TaRu(110)/Mg(0001) by r2SCAN+rVV10 → work of separation 2.81 J/m², shortest distance across 2.64 Å, contact potential 0.839 eV
Sb2AsS2(20-1)/TlInSe2(211) by r2SCAN+rVV10 → work of separation 0.403 J/m², shortest distance across 2.79 Å, interface dipole -0.313 eV
LiPd(10-11)/CaSb2O6(11-20) by r2SCAN+rVV10 (remark: this method failed a lab check: work of separation) → work of separation 2.43 J/m²
Cr(110)/NbN(001) interface by r2SCAN+rVV10 → work of separation 2.87 J/m², work of adhesion (at most twice the metal's surface energy) 2.87 J/m², contact angle 94.8 degrees, spacing 1.57 Å
Zn2SnO4(001) [spinel (100)]/BaMgF4(010) by r2SCAN+rVV10 → work of separation 0.948 J/m², shortest distance across 2.03 Å, interface dipole 0.132 eV
rhombohedral InSe(0001)/Sr2SnS4(100), fit 2 by r2SCAN+rVV10 → work of separation 0.248 J/m², shortest distance across 3.10 Å, interface dipole 0.309 eV
Cu(110)/ZnSnF6(01-12), fit 2 by r2SCAN+rVV10 (remark: this method failed a lab check: work of separation) → work of separation 0.502 J/m²
Mg2Ge(110)/Ag2SiO3(010), fit 2 by r2SCAN+rVV10 → work of separation 2.10 J/m², shortest distance across 1.95 Å, interface dipole -1.20 eV
HfSiS(001)/Ru(0001) by r2SCAN+rVV10 → work of separation 2.19 J/m², shortest distance across 2.28 Å, contact potential -0.360 eV
I4/mmm BaO2(001) on Fd-3m Si(110), fit 4 by r2SCAN+rVV10 → work of separation 1.90 J/m², shortest distance across 1.58 Å, interface dipole -0.515 eV
NbAs2(20-1)/RuO2(110) by r2SCAN+rVV10 → work of separation 1.67 J/m², shortest distance across 1.78 Å, contact potential -0.504 eV
In2Se3(10-10)/CuInSe2(110) by r2SCAN+rVV10 → work of separation 0.519 J/m², shortest distance across 2.40 Å, interface dipole -0.0593 eV
Pt(100)/TiAl(110), fit 3 by r2SCAN+rVV10 → work of separation 6.38 J/m², shortest distance across 2.58 Å, contact potential 1.59 eV
Pbcn CaB2O4(001) on Pm-3m CsCl(110) by r2SCAN+rVV10 → work of separation 0.285 J/m², shortest distance across 3.17 Å, interface dipole -0.223 eV
Re(0001)/YN(100) by r2SCAN+rVV10 (remark: this method failed a lab check: work of separation) → work of separation 2.13 J/m²
CdO(100)/WSe2(0001) by r2SCAN+rVV10 → work of separation 0.531 J/m², shortest distance across 3.02 Å, interface dipole 0.0631 eV
La2Zr2O7(110)/Cu2O(110) by r2SCAN+rVV10 → work of separation 1.19 J/m², shortest distance across 1.77 Å, interface dipole -1.29 eV
YOF(0001)/SrCN2(11-20) by r2SCAN+rVV10 → work of separation 0.639 J/m², shortest distance across 2.39 Å, interface dipole 0.586 eV
TaO2(100)/MgCN2(01-12) by r2SCAN+rVV10 (remark: this method failed a lab check: work of separation) → work of separation 1.18 J/m²
Pt(110)/Co2FeAl(100), fit 4 by r2SCAN+rVV10 → work of separation 5.00 J/m², shortest distance across 2.46 Å, contact potential 1.45 eV
Pnma Ni2Si(001) on R-3c AlF3(01-12) by r2SCAN+rVV10 (remark: this method failed a lab check: work of separation) → work of separation 0.540 J/m²
PdCoO2(0001)/Bi2MoO6(120) by r2SCAN+rVV10 (remark: this method failed a lab check: work of separation) → work of separation 1.98 J/m²
BaMg2As2(0001)/GaAs(110) by r2SCAN+rVV10 → work of separation 0.734 J/m², shortest distance across 2.52 Å, interface dipole -1.25 eV
Li2Te(110)/cubic ZnS(110) by r2SCAN+rVV10 → work of separation 0.389 J/m², shortest distance across 2.49 Å, interface dipole -0.675 eV
Cu(110)/FeSi(110) by r2SCAN+rVV10 (remark: this method failed a lab check: work of separation) → work of separation 3.67 J/m²
RbLaO2(10-14)/Ge(110) by r2SCAN+rVV10 → work of separation 0.689 J/m², shortest distance across 1.77 Å, interface dipole -2.05 eV
P63/mmc Mo2GaC(0001) on Fm-3m Cu(100), fit 3 by r2SCAN+rVV10 → work of separation 4.48 J/m², shortest distance across 2.54 Å, contact potential 0.265 eV
Ca3PN(100)/BaSnO3(100) by r2SCAN+rVV10 → work of separation 2.33 J/m², shortest distance across 2.00 Å, interface dipole -0.979 eV
YI3(0001)/Ag2ZnSnS4(001) by r2SCAN+rVV10 → work of separation 0.275 J/m², shortest distance across 3.06 Å, interface dipole -0.575 eV
P-3m1 HfSe2(0001) on P63/mmc K3As(0001) by r2SCAN+rVV10 → work of separation 0.612 J/m², shortest distance across 3.14 Å, interface dipole 3.00 eV
MoP(0001)/LaZn5(0001) by r2SCAN+rVV10 → work of separation 4.09 J/m², shortest distance across 2.66 Å, contact potential -0.449 eV
Ti3AlC(100)/BiOCl(001) by r2SCAN+rVV10 (remark: this method failed a lab check: work of separation) → work of separation 0.694 J/m²